DFT results

Within HSE06 on r2SCAN geometries, an In atom (bonded to 5 O; to 6 O without the defect; 2.58 Å from the defect) at an O vacancy (charge 0; the missing O was bonded to 3 In and 1 Zn; nearest metals In at 1.7 Å, Zn at 1.9 Å, In at 2.5 Å, In at 2.6 Å and In at 3.2 Å) in In-Ga-Zn oxide (amorphous, 2:1:3 metal atomic ratio) (remark: such values missed their lab check, which had only other elements; a learned potential made the glass; includes a lasting rearrangement of the glass) is found to have a QCC C_Q for In-115 of -182 MHz.
An In atom (bonded to 5 O; 3.78 Å from the defect) at an O vacancy (charge +2; the missing O was bonded to 2 In and 1 Ga; nearest metals Ga at 2.1 Å, In at 2.2 Å, In at 2.3 Å, In at 3.1 Å and Zn at 3.4 Å) in amorphous In-Ga-Zn oxide (In:Ga:Zn = 3:1:1) was studied in HSE06 on r2SCAN geometries (remark: such values missed their lab check, which had only other elements; a learned potential made the glass), where its QCC C_Q for In-115 equals -312 MHz.
An In atom (bonded to 6 O; 2.61 Å from the defect) at interstitial H (charge -1; as a hydroxyl; nearest metals In at 2.6 Å, In at 2.6 Å, In at 2.9 Å, In at 3.2 Å and In at 3.5 Å) in amorphous In-Ga oxide (In:Ga = 3:1) was studied in LAK on r2SCAN geometries (remark: such values missed their lab check, which had only other elements; a learned potential made the glass; metals trap two of the electrons, and in HSE06 such forms are almost never as stable as charge +1), where its QCC C_Q for In-115 equals 253 MHz.
An In atom (bonded to 5 O at 2.09 to 2.18 Å) in In-Ga-Zn oxide (amorphous, 4:1:1 metal atomic ratio) (non-defective cell, melt-quench realization 5) was studied in r2SCAN with semicore states (remark: such values missed their lab check, which had only other elements; a learned potential made the glass), where its QCC C_Q for In-115 equals 294 MHz.